DFT results

Formula	Symmetry	System	Theory	Remark	Result
CuGa2AsS2	I-4m2	S on As's site, in the growth that favours it most	r2SCAN with HSE06 band edges	-	formation energy (EF = Eg/2) 0.23 eV
double perovskite Ba₂YSbO₆ (111) surface	-	terminated by half a layer of Y, with BaO₃ beneath	r2SCAN	-	E − E_VBM of occupied surface states 0.24 eV; energy separation of unfilled surface states below the conduction-band bottom 2.78 eV; half the trace of the surface stress tensor (tensile positive) 0.1 N/m
AlGaN (Al fraction 0.367)	P6₃mc	randomly substituted solid solution	HSE06	-	theoretical energy gap 4.00 eV
SnGe7Te8	R3m	Sb on Sn's site	r2SCAN+rVV10 with HSE06 band edges	further charges may be stable	unpaired electron count at charge +1 0.00; unpaired electron count at charge 0 1
Nb₃B₂ (100) surface	P4/mbm	Nb-terminated, with B beneath	r2SCAN	-	E_surf 3.30 J/m²
La₃AgSiS₇	P6₃	substitutional N on the S site (N_S), growth environment most conducive to this defect, lattice site 6c (0.12, 0.59, 0.77)	r2SCAN with HSE06 band edges	-	formation energy (EF = Eg/2) 2.29 eV
YRu₃Si₂ (101̄0) surface	P6/mmm	terminated by half a layer of Si, with 2 Ru beneath and, on the other side, terminated by half a layer of Si, with YRu beneath	r2SCAN	-	average surface energy 2.23 J/m²; mean direction-averaged surface stress (tensile positive) 2.9 N/m
HoTaO4	C2/c	interstitial H	HSE06	4f levels left out	(+1/-1) defect level above the top of the valence band 4.13 eV; (+1/-1) defect level below the bottom of the conduction band 1.58 eV